Computed values

We ran rev-vdW-DF2 on r2SCAN+rVV10 geometries on the reaction Si-N + CH3OH → Si-OCH3 + H-N of one molecule with one Si-N bond in Si44N62H26 model of a-SiN:H with 20% hydrogen content (average of 3 typical bonds) (remark: the same calculation in r2SCAN+rVV10 missed its lab check on reaction energies; the glass is a bond-switching model; many such bonds gave no path; at some sites the attacked bond doesn't fully break; at some sites it includes a lasting rearrangement of the glass) and found that its ΔE_rxn (vs. free molecule + empty glass, negative = favourable) is 2.23 eV.

When Al(CH3)ClF(ads) → Al(CH3)F(ads) + Cl(ads) on Al-terminated RuAl(100) is calculated with optB88-vdW//rev-vdW-DF2 (remark: this method puts whole depositions too far uphill), the Δ_rE for separately adsorbed species is 0.54 eV.

We ran optB88-vdW//rev-vdW-DF2 on the reaction HI* → H* + I* on Al/Ir-terminated IrAl(110) (remark: not checked against measurements) and found that its Δ_rE for separately adsorbed species is -1.75 eV.

When the reaction Ti(CH3CH(CH3)O)2* → Ti(CH3CH(CH3)O)* + CH3CH(CH3)O* on Si-terminated C54-TiSi2(111) is calculated with optB88-vdW//rev-vdW-DF2 (remark: this method puts whole depositions too far uphill), the Δ_rE for separately adsorbed species is 0.13 eV.

We ran optB88-vdW//r2SCAN+rVV10 on the reaction BCl3 → BCl2* + Cl* (opening one of the surface's Si-Si bonds) on Si(100)-(2×1), with one Cl on each dimer atom (1.18 nm² cell) (remark: not checked against measurements) and found that its final-state energy with products adsorbed, relative to reactants at infinite separation is 1.50 eV.

When the H-transfer step from adsorbed CH3CH2C(O)CHCHCHCH to the Ni(111) surface, CH3CH2C(O)CHCHCHCH* → CH3CHC(O)CHCHCHCH* + H* is calculated with r2SCAN+rVV10//rev-vdW-DF2 (remark: not checked against measurements; close to its periodic image, so may depend on the cell's size), the Δ_rE for separately adsorbed species is -0.25 eV.

When the O-transfer step from adsorbed CHCHO to the Ir(211) surface, CHCHO* → C2H2* + O* is calculated with RPBE//rev-vdW-DF2 (remark: not checked against measurements), the Δ_rE for separately adsorbed species is -0.42 eV.

We ran HSE06-D3(BJ)//r2SCAN+rVV10 on the reaction O-H* + HfCp(NMe2)3 → O-Hf(C5H5)(NMe2)2* + HNMe2 (HfCp(NMe2)3 = (cyclopentadienyl)tris(dimethylamido)hafnium) on amorphous SiO2 with 4.1×10¹⁴ OH/cm² (1.45 nm² periodic slab model) (remark: not checked against measurements; one patch of a glass that a learned potential made; the slab has a lower form) and found that its final-state energy with products adsorbed, relative to reactants at infinite separation is -2.02 eV, its energy of the separated products relative to the separated reactants is -1.90 eV and its desorption energy of the gaseous by-product is 0.12 eV.

When CH2C(ads) → CHC(ads) + H(ads) on Si-terminated CoSi2(111) is calculated with optB88-vdW//rev-vdW-DF2 (remark: not checked against measurements), the Δ_rE for separately adsorbed species is 0.19 eV.

We ran RPBE//rev-vdW-DF2 on AlClI(ads) → AlI(ads) + Cl(ads) on Al-terminated Al3Ta(110) (remark: this method puts whole depositions too far uphill; the surface itself rearranges) and found that its Δ_rE for separately adsorbed species is 0.46 eV.

When the reaction Mo(CO)6 → Mo(CO)5* + CO on amorphous InGaZnO4 with 6.9×10¹⁴ OH/cm² (1.16 nm² periodic slab model) is calculated with ωB97M-V//r2SCAN+rVV10 (remark: not checked against measurements; one patch of a glass that a learned potential made; the slab has a lower form), the final-state energy with products adsorbed, relative to reactants at infinite separation is -0.29 eV, the energy of the separated products relative to the separated reactants is -0.08 eV and the desorption energy of the gaseous by-product is 0.20 eV.

We ran rev-vdW-DF2 on the reaction TiH(NH)F* → TiH(NH)* + F* on N/Ti-terminated TiN(100) (remark: this method puts whole depositions too far uphill) and found that its Δ_rE for separately adsorbed species is 1.28 eV.

We ran RPBE//rev-vdW-DF2 on the reaction OC(O)C(O)O* → 2 CO2* on Cu(111) (remark: not checked against measurements) and found that its Δ_rE for separately adsorbed species is -1.93 eV.

When the surface reaction SiClI2* → SiClI* + I* on the Si-terminated IrSi(011) surface (axes b < a < c) is calculated with r2SCAN+rVV10//rev-vdW-DF2 (remark: not checked against measurements), the Δ_rE for separately adsorbed species is -0.83 eV.

When the reaction SiH3N(CH3)2* → SiH2N(CH3)2* + H* on Si-terminated TiSi(210) (axes b < c < a) is calculated with rev-vdW-DF2 (remark: not checked against measurements), the Δ_rE for separately adsorbed species is -0.24 eV.

We ran r2SCAN+rVV10//rev-vdW-DF2 on the reaction CH3N(CH2)CH2CH2N(CH3)CH3* → CH3N(CH2)CH2CHN(CH3)CH3* + H* on Co/Si-terminated CoSi(100) (remark: not checked against measurements; the slab's lower magnetic state isn't used) and found that its Δ_rE for separately adsorbed species is 0.10 eV.